- magnesium nickel arsenide MgNi2As2 in #139: r2SCAN magnetic moment per atom 0.0 μB/atom
- cesium gallium tungsten oxide Cs3GaWO6 in #2: HSE06 calculated direct band gap 4.99 eV
- CaIrO3-type Al2O3 in Cmcm: r2SCAN density 4.14 g/cm^3, energy relative to competing phases 293 meV per atom, crystal binding energy relative to isolated atoms 6.16 eV per atom; vs experiment: Al2O3 (phase not stated): cohesive energy = 6.389 eV per atom (atomization enthalpy at 298 K, thermochemical cycle); Al2O3 (α (corundum), R-3c): density = 3.96 g/cm³ (ceramic, 99.9% pure)
- potassium gold phosphide KAu2P in #129: r2SCAN+rVV10 magnetic moment per atom 0.0 μB/atom
- indium bismuth telluride InBi2Te in #166: r2SCAN+rVV10 width of the energy window where the principal components of Re ε differ in sign 0.00 eV, chroma C* 2, CIELAB L* 95, a* (CIE 1976 L*a*b*) 1, CIE 1976 colour parameter b* 2, minimum plasma energy over polarizations 8.18 eV
- AcSnGe in Cmcm: the learned potential PET-MAD, at its own relaxed structure and not DFT's V_0 (MLIP-relaxed structure) 30.06 Å3/atom, formation energy ΔE_f with structures relaxed and evaluated by a machine-learned interatomic potential -0.610 eV per atom, formation energy with respect to competing phases, with relaxations and energies from the same ML interatomic potential 22 meV per atom
- titanium thallium carbide Ti2Tl2C in #164: r2SCAN volume 17 Å3/atom
- indium titanium sulfide InTiS2 in #166: r2SCAN+rVV10 width of the energy window where the principal components of Re ε differ in sign 0.12 eV, chroma C* 8, CIELAB L* 79, a* (CIE 1976 L*a*b*) -1, CIE 1976 colour parameter b* 8, minimum plasma energy over polarizations 2.48 eV